AuSn3Sr2Zn4 (P-4m2, no. 115) by r²SCAN => lattice constant a 4.514 Å, lattice constant c 11.33 Å
Y6Zn5Al (Cmmm), neutral Zn vacancy (site 3 of 3), 36-atom cell, from the pure elements by r2SCAN+SOC (remark: doubtful: it includes the strain energy of another functional's geometry) => defect formation energy 1.44 eV
Cd2Cu3MgY3 (Amm2, no. 38) by LDA (remark: doubtful: it includes the strain energy of another functional's geometry) => energy of mixing from MgYCu and CdYCu in the P-62m structure -7.912 meV/atom
AgCa2Cl6Li (R3, no. 146), neutral interstitial silver (Ag_i), relative to the pure elements, supercell of 30 atoms by HSE (remark: doubtful: it includes the strain energy of another functional's geometry) => defect formation energy 3.06 eV
YbFe4Ge2 (P42/mnm), (100) surface, 3.5 Å film by GGA-PBEsol => mean distance to the nearest neighbour 2.292 Å, distance between the film's outermost nuclei 3.149 Å, shortest distance between two atoms 2.133 Å
La2PTe (R-3m, no. 166), neutral tellurium vacancy defect (Vac_Te), supercell of 28 atoms by r2SCAN+SOC => density of states within about 0.4 eV of the Fermi level 0.511 states/eV per atom
SnTe2 (tin ditelluride) (P-3m1, no. 164), (0001)-oriented surface, 22.8 Å thick film by HISS => work function 5.27 eV
GaMnRuTa (F-43m, no. 216) by r²SCAN => density of states within about 0.4 eV of the Fermi level 0.672 states/eV per atom, spin polarisation near the Fermi level -90.16 %, largest spin moment on one atom 1.322 μB
WMo2Ru3 (P-6m2), (11-20) surface, 4.1 Å film by GGA-PBEsol => work function 4.19 eV
OPo2S3 (Pn-3m, no. 224) by r²SCAN (remark: doubtful: the cell and its end members may not have kept one structure) => energy of mixing from PoO2 and PoS2 in the Fm-3m structure 259.1 meV/atom
Cs2NH5 (Cm), (010) surface, 6.6 Å film by HSE => calculated smallest direct gap 3.324 eV
Cu2InPt3(010) surface (Cmmm, no. 65), 12.1 Å thick film by r2SCAN+SOC (remark: doubtful: it includes the strain energy of another functional's geometry) => surface energy 1.51 J/m2
F6HgPb2(100) surface (Immm, no. 71), 8.2 Å thick film by HSE => mean distance to the nearest neighbour 2.305 Å, distance between the film's outermost nuclei 6.085 Å, shortest distance between two atoms 2.256 Å
Cd2HgSSeTe (C2) by Stillinger-Weber (force field) => bulk modulus 50 GPa
As5Ga2In4P (P1, no. 1), neutral interstitial arsenic (As_i), relative to the pure elements, supercell of 36 atoms by GAM (remark: doubtful: it includes the strain energy of another functional's geometry) => defect formation energy 3.35 eV
Al2NiTi(110) surface (P4/mmm, no. 123), 6.0 Å thick film by r²SCAN => work function 4.41 eV
S3TiV (P21/m, no. 11) by MACE-MPA-0 (machine-learned potential) => lowest optical phonon at the zone centre (negative if imaginary) 113.5 cm⁻¹
AlGa3Mg4S10 (Cm, no. 8) by r2SCAN+D3(BJ) => mean distance from Ga to its 4 nearest neighbours 2.303 Å, mean distance from Al to its 4 nearest neighbours 2.278 Å
Al6Rh5Ru(001) surface (Immm, no. 71), 18.9 Å thick film by HSE => density of states within about 0.2 eV of the Fermi level 0.206 states/eV per atom
TaTe8V3 (P-6m2, no. 187), neutral interstitial vanadium, supercell of 36 atoms by LDA (remark: doubtful) => density of states within about 0.4 eV of the Fermi level 0.727 states/eV per atom, spin polarisation near the Fermi level 3.98 %, net spin moment of the cell 5.261 μB, largest spin moment on one atom 2.317 μB
Ge2Pd3RuSi2 (Pm, no. 6) by LDA (remark: doubtful: it includes the strain energy of another functional's geometry) => energy of formation -0.53 eV/atom
Heusler AlCu2Ti(110) surface, 8.4 Å thick film by LDA => work function 4.76 eV
Cu2O4SnZn (C2/m, no. 12), aluminum-on-zinc substitution (Al_Zn), 1 in every 4 substituted by r²SCAN => calculated widest gap near the Fermi level 0.512 eV, calculated gap between filled and empty levels 0.000 eV
MgCd5S2Te4 (P1), In substituting for Cd (site 4 of 5), 1 in 10 by r²SCAN => lattice constant a 4.452 Å, lattice constant b 7.711 Å, lattice constant c 11.97 Å, mean distance from the doped site to its 4 nearest neighbours 2.869 Å, change in volume per atom 1.037 %